DFT-r2SCAN run on orthorhombic LaYCo (Immm), under an applied pressure of 2 GPa (remark: without LO-TO splitting) finished: highest Γ-point phonon frequency = 187 cm^-1
DFT (LDA) run on ω-niobium metal, +3% axial strain in the [1-100] direction finished: min. optical phonon freq. at Γ (imag. as negative) = -170.8 cm^-1
DFT-r2SCAN run on trigonal rubidium tellurite (P321) finished: min. optical phonon freq. at Γ (imag. as negative) = 60.62 cm^-1
DFT-HSE06 run on monoclinic Zn5S2SeTe2 (Cm) finished: minimum distance from Zn to its nearest neighbors = 2.341 Å, d_max from Zn to its first coordination shell = 2.659 Å
SevenNet-l3i5 (machine-learned potential) run on hexagonal K4Na2AsBi (P-6m2) finished: E_form = -0.40 eV atom⁻¹
r2SCAN+SOC run on tetragonal HfCu2Zn (P4/mmm), using the HfIr2Zn cell parameters (remark: doubtful) finished: mean carrier speed at the Fermi energy = 3.893 10⁵ m/s
GFN1-xTB (tight binding) run on trigonal In2GaP3 (P3m1) finished: min. optical phonon freq. at Γ (imag. as negative) = 33.54 cm^-1
DFT-PBEsol run on tetragonal AIS, -1.5% isotropic strain within the (001) plane finished: ΔE vs. the undeformed cell = 1.676 meV/atom, mean biaxial stress (tension positive) = -0.722 GPa
rVV10 run on monoclinic SnGe3SeTe3 (Pm) finished: min. optical phonon freq. at Γ (imag. as negative) = 17.26 cm^-1
DFT-HSE06 run on monoclinic Ta10AgAu (C2/m) finished: E_form = 0.07 eV atom⁻¹
rVV10 run on tetragonal Rb2Ca2H4ClF (I4/mmm) finished: C13 = 12.57 GPa, C33 = 89.64 GPa, C44 = 15.63 GPa, VRH Poisson's ratio = 0.233, aggregate compressional wave velocity VP = 4.797 km s⁻¹, shear sound speed (polycrystalline) = 2.831 km s⁻¹
DFT-r2SCAN run on hexagonal HfNiP (P-6m2), -1.2% isotropic strain within the (0001) plane finished: a-axis length = 3.677 Å, lattice parameter c = 3.626 Å, calculated density = 10.49 g/cc, mean NN distance = 2.346 Å, minimum distance from P to its nearest neighbors = 2.123 Å, d_max from P to its first coordination shell = 2.123 Å
DFT-r2SCAN run on rhombohedral BaPb2I6 (R-3m) finished: me* = 0.40 m0
DFT-r2SCAN run on orthorhombic Cu2InGaSe2S2 (Fmm2), -1.5% axial strain in the [010] direction finished: min. optical phonon freq. at Γ (imag. as negative) = 61.33 cm^-1
DFT-r2SCAN run on Sn2GeSi (C2), +2.4% uniaxial strain along [100] (remark: without LO-TO splitting) finished: highest Γ-point phonon frequency = 420 cm^-1
WC run on cubic PdIn2 (Fm-3m) finished: near-Fermi-level density of states (DOS, window half-width ≈ 0.2 eV) = 0.382 states/eV per atom, mean carrier speed at the Fermi energy = 11.48 10⁵ m/s
DFT (LDA) run on monoclinic FeC2N2S2 (C2/m), +1.5% axial strain in the [100] direction (remark: not the ground state) finished: net magnetization = 0.57 μB per atom
vdW-DF-cx run on trigonal IrPt2Al2 (P-3m1), under an applied pressure of 20 GPa finished: calculated E_gap = 0.00 eV
HLE17 run on monoclinic NbVS5 (P2_1/m) finished: calculated E_gap = 0.18 eV
DFT (LDA) run on tetragonal Ga4PAs2Sb (P-4m2) (remark: doubtful: the gap is so narrow that the bands may be crossed or inverted) finished: calculated smallest direct gap = 0.119 eV
DFT-r2SCAN run on Nb2Co (I4/mcm), -1.5% biaxial strain in the (110) plane finished: min. optical phonon freq. at Γ (imag. as negative) = 127.8 cm^-1
DFT-PBEsol run on orthorhombic Ga2Al2As3Sb (Cmm2) finished: min. optical phonon freq. at Γ (imag. as negative) = 63.10 cm^-1
SevenNet-l3i5 (machine-learned potential) run on tetragonal Li2AgSO4F (P-42m) finished: maximum phonon frequency at Γ (simulation cell) = 1011 cm^-1
DFT-r2SCAN run on monoclinic Cs2KRbAu2P2 (Pm), under an applied pressure of 8 GPa finished: calculated E_gap = 0.75 eV